First-principles data

Task: estimate the r2SCAN meta-GGA result for NaCuF3 [Pnma].
Answer: density 4.10 g cm⁻³ and E_hull (compound itself excluded from the hull) -9 meV per atom

Q: What does r2SCAN+U give for Mn3SbO6 [R3]?
A: The ΔHf is -1.91 eV/atom.

Q: What does r2SCAN meta-GGA give for DyNbRh6 [Fm-3m]?
A: The volume per atom is 15.2 Å3/atom.

Task: estimate the r2SCAN meta-GGA result for La3Sn5 [Cmcm].
Answer: volume per atom 29.4 Å3/atom

Q: What does r2SCAN+U+rVV10 give for Cs2MnPdCl6 [R-3m]?
A: The magnetic moment per atom is 0.00 μB per atom.

Q: What does r2SCAN meta-GGA give for EuNi2 [Fd-3m]?
A: The volume per atom is 15.7 Å3/atom.

Task: estimate the r2SCAN meta-GGA result for Li5Ni2N3 [C2/m].
Answer: max. atomic moment 0.94 Bohr magnetons, Js 0.00 T and energy by which FM order is favored over the best competing order -341 meV per magnetic atom

Task: estimate the HSE06 hybrid DFT result for Sc2GeF8 [Imm2].
Answer: calculated Eg (direct) 5.81 eV

Task: estimate the r2SCAN meta-GGA result for Ca3Be2Si2B12 [I4/mmm].
Answer: magnetic moment per atom 0.00 μB per atom

Q: What does an optimally tuned hybrid (PBE-based, with a spin-orbit correction) give for alpha-rubidium tetrafluoroaluminate [P4/mbm]?
A: The min. direct gap minus Eg (optimally tuned hybrid DFT) is 0.13 eV.

Q: What does PBE linear response, Monte Carlo give for MgMnNi2 [Fm-3m] (transition: Curie)?
A: The Curie point from linear-response theory is 634 K.

Q: What does r2SCAN+rVV10 give for V3O2F4 [Pbcn]?
A: The ΔHf is -3.01 eV/atom.